Relaxed structures from a DFT study of Y on W's site at the 1/2⟨111⟩ edge dislocation in W (Im-3m)

They can include metastable forms and reference structures, such as a clean host or a free molecule. Learned potentials proposed many of the starting structures, and made any amorphous part.

The defect in the dipole's cell (W608Y), relaxed in PBEsol with the first 432 atoms held:
609
Lattice="39.8148 0 0 0.4843 31.2347 -2.5757 0 0 7.7272" pbc="T T T"
W 19.298 15.622 -1.289
W 0.711 15.689 -1.291
W 3.355 15.82 -1.294
W 16.659 15.759 -1.286
W 6.01 15.929 -1.294
W 14.012 15.882 -1.284
W 8.679 15.984 -1.291
W 11.351 15.967 -1.287
W 0.592 20.234 -1.29
W 3.272 20.339 -1.292
W 16.762 20.297 -1.286
W 5.967 20.417 -1.292
W 11.377 20.444 -1.288
W 14.076 20.389 -1.286
W 8.672 20.455 -1.29
W 0.388 24.712 -1.285
W 3.152 24.807 -1.289
W 16.925 24.777 -1.291
W 5.909 24.88 -1.291
W 8.663 24.918 -1.29
W 11.415 24.911 -1.289
W 14.168 24.861 -1.289
W 40.011 29.091 -1.287
W 3.028 29.21 -1.289
W 17.08 29.177 -1.29
W 5.849 29.31 -1.29
W 14.257 29.289 -1.29
W 8.653 29.368 -1.291
W 11.45 29.361 -1.29
W 5.374 9.097 -0.057
W 7.901 9.272 -0.063
W 0.574 0.068 -0.001
W 17.627 0.074 -0.002
W 3.426 0.197 -0.001
W 14.772 0.211 -0.003
W 6.273 0.311 -0.003
W 11.928 0.324 0
W 9.102 0.365 -0.002
W 26.237 4.12 -0.001
W 29.012 4.095 0
W 31.789 4.123 0.001
W 23.455 4.192 0
W 34.573 4.195 0
W 20.657 4.295 0.002
W 37.372 4.295 -0.003
W 0.37 4.408 -0.006
W 17.84 4.415 0.005
W 3.21 4.536 -0.01
W 14.991 4.553 0.006
W 6.105 4.687 -0.01
W 12.079 4.715 -0.001
W 9.093 4.819 0
W 23.569 8.638 -0.002
W 26.292 8.576 -0.002
W 29.019 8.553 -0.001
W 31.748 8.574 0.001
W 34.474 8.634 0.002
W 20.855 8.729 0.001
W 37.193 8.722 -0.002
W 18.154 8.838 0.008
W 39.901 8.827 -0.008
W 2.76 8.949 -0.023
W 15.489 8.968 0.026
W 10.375 9.293 0.041
W 29.024 13.022 -0.001
W 31.713 13.048 0.002
W 23.664 13.137 -0.005
W 26.338 13.055 -0.004
W 34.39 13.124 0.003
W 37.052 13.234 0.002
W 21.007 13.252 -0.003
W 18.364 13.384 -0.001
W 39.701 13.363 0
W 2.523 13.502 -0.004
W 15.731 13.528 0.002
W 5.157 13.643 -0.005
W 7.801 13.742 -0.004
W 13.098 13.666 0.002
W 10.452 13.753 0
W 18.472 17.949 0.001
W 39.592 17.923 -0.003
W 2.43 18.047 -0.005
W 5.097 18.148 -0.005
W 15.82 18.071 0.002
W 7.779 18.21 -0.003
W 10.468 18.217 0
W 13.151 18.166 0.002
W 39.41 22.452 0.003
W 2.308 22.552 -0.002
W 5.031 22.632 -0.004
W 15.933 22.578 -0.001
W 7.758 22.681 -0.003
W 10.486 22.687 -0.001
W 13.212 22.651 0
W 39.164 26.873 0.003
W 2.158 26.983 0
W 16.072 27.02 -0.002
W 4.952 27.076 -0.002
W 7.733 27.134 -0.003
W 10.508 27.145 -0.002
W 13.285 27.104 -0.001
W 38.972 31.217 -0.001
W 12.895 9.13 0.063
W 7.845 6.914 1.249
W 36.509 2.071 1.286
W 19.623 2.152 1.289
W 39.346 2.193 1.285
W 2.385 2.325 1.284
W 16.77 2.29 1.288
W 13.895 2.44 1.286
W 5.261 2.468 1.286
W 8.141 2.579 1.282
W 11.014 2.568 1.288
W 28.098 6.325 1.287
W 30.85 6.332 1.288
W 22.591 6.436 1.289
W 25.346 6.362 1.287
W 33.605 6.383 1.288
W 19.829 6.534 1.292
W 36.365 6.465 1.286
W 17.058 6.646 1.3
W 39.13 6.564 1.281
W 2.091 6.674 1.271
W 4.908 6.789 1.259
W 14.248 6.765 1.31
W 11.331 6.902 1.325
W 25.418 10.831 1.284
W 28.12 10.79 1.286
W 30.826 10.796 1.288
W 33.528 10.847 1.29
W 22.728 10.913 1.284
W 36.219 10.936 1.29
W 20.054 11.022 1.287
W 38.894 11.047 1.287
W 17.401 11.149 1.293
W 1.731 11.175 1.279
W 4.355 11.326 1.27
W 14.775 11.3 1.302
W 6.958 11.479 1.267
W 9.565 11.543 1.288
W 12.173 11.461 1.306
W 36.124 15.464 1.291
W 20.178 15.576 1.285
W 38.766 15.598 1.287
W 1.592 15.734 1.284
W 17.539 15.714 1.289
W 14.896 15.844 1.292
W 4.239 15.86 1.281
W 12.24 15.945 1.29
W 6.899 15.955 1.283
W 9.57 15.986 1.287
W 1.483 20.271 1.284
W 17.653 20.261 1.288
W 4.169 20.369 1.283
W 6.868 20.435 1.285
W 12.278 20.431 1.289
W 14.973 20.361 1.29
W 9.574 20.457 1.287
W 1.309 24.746 1.289
W 4.072 24.835 1.286
W 15.086 24.836 1.286
W 6.828 24.898 1.285
W 9.58 24.921 1.286
W 12.332 24.899 1.287
W 1.141 29.131 1.288
W 18.025 29.135 1.285
W 3.97 29.246 1.286
W 6.786 29.336 1.285
W 12.383 29.343 1.285
W 15.196 29.255 1.286
W 9.586 29.374 1.285
W 3.644 8.994 2.544
W 6.228 9.16 2.504
W 8.746 9.3 2.54
W 18.579 0.028 2.575
W 1.525 0.112 2.575
W 4.377 0.238 2.574
W 15.724 0.166 2.573
W 7.218 0.338 2.571
W 12.874 0.291 2.574
W 10.042 0.362 2.574
W 27.163 4.106 2.575
W 29.937 4.099 2.576
W 32.716 4.143 2.576
W 24.384 4.164 2.575
W 35.505 4.226 2.575
W 21.591 4.258 2.577
W 38.308 4.331 2.572
W 1.313 4.449 2.568
W 18.781 4.373 2.579
W 15.946 4.505 2.583
W 4.167 4.583 2.566
W 7.089 4.737 2.574
W 13.058 4.661 2.581
W 10.076 4.81 2.566
W 24.476 8.614 2.573
W 27.2 8.563 2.574
W 29.928 8.555 2.576
W 32.656 8.59 2.577
W 21.758 8.696 2.575
W 35.381 8.661 2.577
W 19.052 8.8 2.581
W 38.098 8.755 2.572
W 0.982 8.865 2.564
W 16.375 8.921 2.593
W 13.754 9.07 2.625
W 11.222 9.255 2.642
W 27.232 13.038 2.573
W 29.921 13.024 2.576
W 24.554 13.105 2.571
W 32.607 13.068 2.578
W 21.891 13.211 2.572
W 35.28 13.158 2.579
W 19.244 13.339 2.574
W 37.936 13.276 2.577
W 0.766 13.408 2.574
W 16.608 13.479 2.577
W 3.401 13.55 2.571
W 13.976 13.623 2.578
W 6.037 13.683 2.571
W 11.336 13.732 2.577
W 8.685 13.758 2.573
W 37.831 17.834 2.575
W 19.353 17.905 2.576
W 0.66 17.966 2.572
W 16.705 18.033 2.577
W 3.317 18.084 2.57
W 14.043 18.138 2.578
W 5.99 18.174 2.571
W 8.675 18.219 2.573
W 11.364 18.205 2.576
W 0.498 22.487 2.577
W 16.838 22.548 2.574
W 3.215 22.581 2.572
W 14.12 22.63 2.576
W 5.939 22.653 2.572
W 8.667 22.688 2.573
W 11.395 22.68 2.575
W 40.102 26.911 2.577
W 3.09 27.016 2.574
W 17.005 26.986 2.572
W 5.88 27.1 2.573
W 8.658 27.144 2.573
W 11.433 27.137 2.574
W 14.212 27.08 2.574
W 37.07 31.13 2.574
W 20.015 31.216 2.575
W 3.022 6.712 3.841
W 5.87 6.835 3.829
W 5.223 11.382 3.842
W 7.826 11.514 3.846
W 34.625 1.996 3.863
W 20.57 2.109 3.864
W 37.454 2.111 3.861
W 0.48 2.236 3.86
W 17.724 2.243 3.864
W 3.342 2.372 3.86
W 14.856 2.39 3.862
W 6.223 2.512 3.862
W 11.973 2.532 3.86
W 9.099 2.584 3.859
W 26.263 6.345 3.862
W 29.015 6.322 3.863
W 31.768 6.345 3.864
W 23.51 6.408 3.863
W 34.524 6.407 3.863
W 20.75 6.499 3.866
W 37.286 6.497 3.86
W 0.238 6.599 3.854
W 17.984 6.607 3.872
W 15.193 6.724 3.884
W 8.96 6.919 3.85
W 12.319 6.864 3.899
W 26.318 10.813 3.861
W 29.022 10.786 3.862
W 31.728 10.808 3.864
W 23.624 10.882 3.859
W 34.427 10.874 3.866
W 20.943 10.983 3.861
W 37.113 10.971 3.865
W 18.283 11.105 3.866
W 39.78 11.088 3.86
W 2.609 11.222 3.852
W 15.648 11.246 3.874
W 13.041 11.413 3.883
W 10.437 11.53 3.874
W 21.058 15.53 3.86
W 37.005 15.508 3.865
W 39.646 15.643 3.862
W 18.419 15.668 3.863
W 2.473 15.778 3.858
W 15.778 15.802 3.867
W 5.124 15.897 3.857
W 13.127 15.916 3.867
W 7.788 15.974 3.86
W 10.46 15.981 3.864
W 39.518 20.195 3.863
W 2.377 20.306 3.859
W 15.868 20.331 3.865
W 5.068 20.395 3.859
W 7.77 20.447 3.861
W 13.178 20.412 3.865
W 10.476 20.453 3.863
W 2.231 24.778 3.863
W 16.005 24.808 3.861
W 4.99 24.859 3.861
W 7.746 24.911 3.861
W 10.498 24.919 3.862
W 13.25 24.882 3.862
W 39.063 29.049 3.864
W 2.086 29.171 3.863
W 16.137 29.217 3.861
W 4.91 29.28 3.861
W 13.319 29.319 3.861
W 7.72 29.356 3.861
W 10.518 29.371 3.861
W 16.676 0.12 5.149
W 5.325 0.277 5.149
W 13.822 0.253 5.149
W 8.161 0.356 5.148
W 36.438 4.259 5.149
W 39.246 4.369 5.146
W 2.259 4.491 5.142
W 5.133 4.634 5.141
W 11.078 4.768 5.137
W 25.384 8.593 5.149
W 39.001 8.79 5.146
W 1.873 8.905 5.135
W 4.513 9.043 5.108
W 7.064 9.223 5.073
W 28.128 13.027 5.149
W 25.445 13.078 5.147
W 22.777 13.173 5.147
W 20.125 13.295 5.148
W 1.645 13.455 5.149
W 4.278 13.598 5.146
W 6.918 13.717 5.147
W 38.711 17.879 5.149
W 1.544 18.008 5.147
W 4.206 18.118 5.146
W 6.884 18.195 5.147
W 17.742 22.515 5.148
W 4.122 22.608 5.147
W 6.848 22.669 5.148
W 17.939 26.949 5.147
W 6.806 27.119 5.148
W 9.583 27.148 5.149
W 15.141 27.052 5.149
W 39.438 0.025 5.15
W 2.475 0.155 5.151
W 10.984 0.347 5.151
W 25.311 4.14 5.151
W 28.088 4.098 5.151
W 30.863 4.108 5.152
W 22.524 4.224 5.152
W 33.644 4.167 5.151
W 19.72 4.334 5.154
W 16.896 4.459 5.158
W 14.028 4.606 5.156
W 8.095 4.783 5.159
W 28.11 8.556 5.15
W 30.838 8.562 5.152
W 33.565 8.611 5.153
W 22.663 8.666 5.15
W 36.287 8.69 5.151
W 19.952 8.763 5.154
W 17.263 8.878 5.163
W 14.616 9.017 5.187
W 12.057 9.2 5.225
W 9.556 9.3 5.156
W 30.817 13.033 5.152
W 33.499 13.094 5.154
W 36.167 13.195 5.154
W 38.819 13.319 5.152
W 17.486 13.431 5.151
W 14.854 13.577 5.154
W 12.218 13.703 5.154
W 9.568 13.762 5.15
W 17.589 17.992 5.153
W 14.932 18.106 5.154
W 9.572 18.221 5.15
W 12.259 18.189 5.153
W 1.403 22.52 5.151
W 15.027 22.606 5.151
W 9.577 22.69 5.15
W 12.304 22.668 5.151
W 1.223 26.947 5.152
W 4.022 27.047 5.15
W 12.358 27.123 5.15
W 38.021 31.173 5.15
W 35.567 2.032 6.438
W 21.515 2.067 6.44
W 18.675 2.197 6.44
W 38.399 2.151 6.436
W 1.431 2.28 6.436
W 15.814 2.339 6.439
W 4.301 2.42 6.437
W 12.933 2.49 6.436
W 7.182 2.55 6.436
W 10.057 2.582 6.439
W 27.181 6.332 6.438
W 29.933 6.325 6.439
W 24.428 6.383 6.439
W 32.686 6.362 6.44
W 35.444 6.435 6.438
W 21.671 6.467 6.441
W 38.208 6.53 6.435
W 1.163 6.636 6.426
W 18.907 6.569 6.446
W 3.961 6.749 6.413
W 6.849 6.882 6.393
W 27.219 10.799 6.437
W 29.924 10.788 6.439
W 32.629 10.825 6.441
W 21.835 10.947 6.436
W 24.52 10.855 6.435
W 35.324 10.903 6.442
W 38.005 11.008 6.439
W 0.849 11.131 6.433
W 19.167 11.063 6.44
W 16.523 11.196 6.447
W 3.483 11.273 6.424
W 6.089 11.435 6.417
W 8.694 11.537 6.429
W 35.241 15.422 6.443
W 21.938 15.485 6.435
W 37.886 15.553 6.44
W 16.128 6.685 6.456
W 13.293 6.811 6.466
W 10.273 6.922 6.451
W 13.906 11.357 6.457
W 11.304 11.501 6.455
W 27.267 19.695 -1.303
W 29.902 19.676 -1.276
W 32.498 19.82 -1.266
W 24.673 19.872 -1.31
W 22.063 20.043 -1.298
W 35.108 19.976 -1.276
W 37.745 20.111 -1.285
W 19.425 20.18 -1.29
Y 28.541 24.26 -1.286
W 25.257 24.421 -1.325
W 34.662 24.497 -1.263
W 22.461 24.558 -1.307
W 37.443 24.604 -1.278
W 19.683 24.675 -1.296
W 28.552 28.665 -1.287
W 31.447 28.718 -1.275
W 25.655 28.756 -1.298
W 34.319 28.842 -1.282
W 22.779 28.906 -1.293
W 19.919 29.048 -1.291
W 37.175 28.968 -1.284
W 31.855 24.379 -1.241
W 26.505 22.015 -0.061
W 26.371 17.521 -0.002
W 29.027 17.463 0
W 31.682 17.523 0.003
W 34.317 17.649 0.004
W 23.734 17.658 -0.005
W 21.106 17.809 -0.002
W 36.95 17.789 0
W 28.992 21.816 0.049
W 23.957 22.217 -0.034
W 34.066 22.206 0.034
W 36.72 22.336 0.012
W 21.323 22.364 -0.014
W 18.64 22.48 -0.004
W 27.488 26.539 0.049
W 30.586 26.484 0.019
W 24.554 26.638 -0.013
W 33.514 26.639 0.019
W 21.695 26.786 -0.01
W 36.355 26.758 0.01
W 18.874 26.912 -0.005
W 27.614 30.892 -0.002
W 30.44 30.891 0.003
W 24.776 30.988 0.001
W 33.282 30.98 0
W 21.919 31.125 0
W 36.128 31.094 -0.001
W 31.487 22.055 0.061
W 25.277 1.924 1.287
W 28.077 1.872 1.288
W 30.876 1.892 1.289
W 22.46 2.026 1.287
W 33.686 1.967 1.289
W 25.466 15.319 1.282
W 28.135 15.252 1.285
W 30.81 15.266 1.291
W 33.474 15.347 1.293
W 22.815 15.437 1.282
W 28.147 19.675 1.285
W 30.771 19.715 1.309
W 25.539 19.811 1.267
W 33.364 19.876 1.305
W 22.936 19.99 1.275
W 35.985 20.022 1.297
W 20.307 20.137 1.283
W 38.629 20.154 1.289
W 26.231 24.377 1.256
W 32.79 24.425 1.322
W 23.386 24.517 1.271
W 35.596 24.531 1.306
W 20.605 24.637 1.276
W 38.363 24.641 1.296
W 17.843 24.745 1.284
W 26.626 28.699 1.284
W 29.521 28.659 1.3
W 32.401 28.756 1.295
W 23.735 28.856 1.282
W 35.276 28.886 1.293
W 20.869 29.003 1.284
W 38.122 29.009 1.291
W 29.886 24.279 1.416
W 27.347 21.956 2.503
W 24.821 22.16 2.532
W 27.254 17.489 2.575
W 29.913 17.471 2.575
W 24.609 17.605 2.57
W 32.562 17.56 2.58
W 35.194 17.697 2.578
W 21.983 17.761 2.573
W 29.828 21.922 2.642
W 32.347 22.104 2.627
W 22.208 22.319 2.559
W 34.949 22.253 2.598
W 19.539 22.443 2.569
W 37.614 22.374 2.585
W 28.549 26.4 2.576
W 31.585 26.544 2.586
W 25.516 26.586 2.569
W 22.641 26.742 2.565
W 34.464 26.678 2.59
W 37.295 26.796 2.584
W 19.811 26.871 2.569
W 28.556 30.875 2.576
W 31.388 30.922 2.576
W 25.721 30.956 2.576
W 34.229 31.015 2.576
W 22.871 31.078 2.576
W 27.209 24.301 3.746
W 26.398 19.748 3.84
W 23.807 19.935 3.847
W 24.325 24.475 3.837
W 26.213 1.9 3.864
W 29.008 1.871 3.864
W 31.81 1.911 3.865
W 23.399 1.99 3.863
W 29.027 15.247 3.864
W 26.354 15.29 3.859
W 31.701 15.286 3.868
W 23.697 15.394 3.857
W 34.359 15.384 3.868
W 29.022 19.669 3.865
W 31.632 19.766 3.885
W 34.235 19.926 3.878
W 21.185 20.091 3.856
W 36.863 20.068 3.869
W 18.539 20.221 3.863
W 30.871 24.346 3.906
W 33.733 24.46 3.887
W 21.529 24.597 3.851
W 36.521 24.568 3.879
W 18.764 24.711 3.857
W 39.285 24.676 3.868
W 27.583 28.673 3.854
W 30.477 28.672 3.87
W 24.7 28.804 3.858
W 33.363 28.799 3.871
W 36.225 28.926 3.869
W 21.82 28.957 3.859
W 18.971 29.092 3.861
W 28.14 17.469 5.15
W 25.488 17.559 5.146
W 22.857 17.709 5.147
W 28.184 21.824 5.091
W 25.686 22.107 5.096
W 23.095 22.268 5.123
W 20.433 22.405 5.143
W 26.512 26.514 5.138
W 29.607 26.523 5.105
W 23.591 26.697 5.137
W 20.751 26.829 5.144
W 26.67 30.915 5.149
W 30.797 17.494 5.152
W 33.44 17.604 5.156
W 36.072 17.743 5.153
W 20.228 17.857 5.151
W 30.667 21.98 5.215
W 33.208 22.157 5.192
W 35.832 22.296 5.169
W 38.511 22.412 5.157
W 32.548 26.587 5.17
W 35.411 26.717 5.165
W 38.233 26.835 5.157
W 29.498 30.88 5.155
W 32.33 30.943 5.151
W 23.822 31.033 5.152
W 35.178 31.055 5.151
W 20.967 31.17 5.151
W 27.147 1.882 6.44
W 29.942 1.879 6.44
W 32.749 1.939 6.441
W 24.34 1.953 6.438
W 27.244 15.267 6.436
W 29.92 15.253 6.441
W 32.588 15.314 6.444
W 24.581 15.355 6.433
